First-principles data

Crystal & System & Functional & Remark & ²⁷Al Fermi contact coupling A_iso [MHz] & b(²⁷Al) = (A_∥ − A_iso)/2 [MHz] \\
\hline
Al1 N1 & platinum-on-aluminum substitution, charge +1, spin 1, about C3v symmetry, nucleus: Al with 4 N at 1.88 to 1.90 Å, 5.39 Å from the atom with the most spin, mean of 3 alike & r²SCAN on HSE06 geometries & the isotropic part lacks core polarization & -0.39 & 0.17 \\